When Ti2VRh5 (Pbam) is calculated with r2SCAN, the interband imaginary permittivity ε″ at 3 eV is 32 and the interband imaginary permittivity ε″ at 5 eV is 9.8. When Sc6RhAs2 (P-62m) is calculated with r2SCAN, the interband imaginary permittivity ε″ at 0.5 eV is 47, the interband imaginary permittivity ε″ at 0.75 eV is 40, the interband imaginary permittivity ε″ at 1 eV is 27, the interband imaginary permittivity ε″ at 1.25 eV is 27, the interband imaginary permittivity ε″ at 1.5 eV is 24 and the interband imaginary permittivity ε″ at 2 eV is 11. When La3S4 (I-43d) is calculated with r2SCAN, the interband imaginary permittivity ε″ at 0.5 eV is 6.1, the interband imaginary permittivity ε″ at 0.75 eV is 5.3, the interband imaginary permittivity ε″ at 1 eV is 7.8, the interband imaginary permittivity ε″ at 1.25 eV is 3.0, the interband imaginary permittivity ε″ at 1.5 eV is 2.2 and the interband imaginary permittivity ε″ at 2 eV is 2.2. We ran r2SCAN on Ti4MnAl3 (P4/mmm) and found that its interband imaginary permittivity ε″ at 3 eV is 19 and its interband imaginary permittivity ε″ at 5 eV is 7.5. When Y8GaP3Te4 (R-3m) is calculated with r²SCAN+rVV10, the interband imaginary permittivity ε″ at 3 eV is 8.2 and the interband imaginary permittivity ε″ at 5 eV is 10. When TaFeIrZn (F-43m) is calculated with r2SCAN, the interband imaginary permittivity ε″ at 0.5 eV is 79, the interband imaginary permittivity ε″ at 0.75 eV is 48, the interband imaginary permittivity ε″ at 1 eV is 32, the interband imaginary permittivity ε″ at 1.25 eV is 24, the interband imaginary permittivity ε″ at 1.5 eV is 22 and the interband imaginary permittivity ε″ at 2 eV is 17. When Ti2AsSe6 (C2/m) is calculated with r²SCAN+rVV10, the interband imaginary permittivity ε″ at 0.5 eV is 16, the interband imaginary permittivity ε″ at 0.75 eV is 13, the interband imaginary permittivity ε″ at 1 eV is 21, the interband imaginary permittivity ε″ at 1.25 eV is 18, the interband imaginary permittivity ε″ at 1.5 eV is 9.9 and the interband imaginary permittivity ε″ at 2 eV is 8.5. When pentlandite-type Co8PdS8 is calculated with r2SCAN, the interband imaginary permittivity ε″ at 3 eV is 6.5 and the interband imaginary permittivity ε″ at 5 eV is 2.6. When WRu3 (I4/mmm) is calculated with r2SCAN, the interband imaginary permittivity ε″ at 3 eV is 28 and the interband imaginary permittivity ε″ at 5 eV is 10. When CaCu5 (P6/mmm) is calculated with r2SCAN, the interband imaginary permittivity ε″ at 0.5 eV is 33, the interband imaginary permittivity ε″ at 0.75 eV is 20, the interband imaginary permittivity ε″ at 1 eV is 23, the interband imaginary permittivity ε″ at 1.25 eV is 22, the interband imaginary permittivity ε″ at 1.5 eV is 13 and the interband imaginary permittivity ε″ at 2 eV is 9.8. We ran r2SCAN on Sc4Pt2AgAu (R-3m) and found that its interband imaginary permittivity ε″ at 0.5 eV is 93, its interband imaginary permittivity ε″ at 0.75 eV is 35, its interband imaginary permittivity ε″ at 1 eV is 16, its interband imaginary permittivity ε″ at 1.25 eV is 9.2, its interband imaginary permittivity ε″ at 1.5 eV is 6.6 and its interband imaginary permittivity ε″ at 2 eV is 5.4. We ran r2SCAN on Ti2MnB2 (P4/mbm) and found that its interband imaginary permittivity ε″ at 0.5 eV is 45, its interband imaginary permittivity ε″ at 0.75 eV is 34, its interband imaginary permittivity ε″ at 1 eV is 28, its interband imaginary permittivity ε″ at 1.25 eV is 22, its interband imaginary permittivity ε″ at 1.5 eV is 24 and its interband imaginary permittivity ε″ at 2 eV is 26.